formula  space group  system  theory  result
TiSn3Te7S  Pm  -  rVV10  electronic DOS in a window of about ±0.4 eV centered on the Fermi energy 0.458 states/eV per atom; isotropic shear modulus μ (Hill approximation) 12.90 GPa; VRH Young's modulus 33.43 GPa; max. Γ phonon freq. (computed cell) 268.2 cm⁻¹; polycrystalline Poisson's ratio ν (Hill average) 0.295
Al2CoNi2Rh3  Fmmm  -  DFT (r2SCAN)  electronic DOS in a window of about ±0.4 eV centered on the Fermi energy 0.584 states/eV per atom; electron spin polarization in an energy window around E_F -36.50 %; maximum local spin moment 1.772 Bohr magnetons
La3S3Sc2Se3Y  Cm  using the La3YLu2Se3S3 cell parameters  r2SCAN+SOC  electronic DOS in a window of about ±0.4 eV centered on the Fermi energy 0.487 states/eV per atom
CrMo2Pt3Rh6  C2/m  -  DFT (r2SCAN)  electronic DOS in a window of about ±0.4 eV centered on the Fermi energy 0.909 states/eV per atom; electron spin polarization in an energy window around E_F 23.79 %; max. Γ phonon freq. (computed cell) 234.5 cm⁻¹; maximum local spin moment 3.276 Bohr magnetons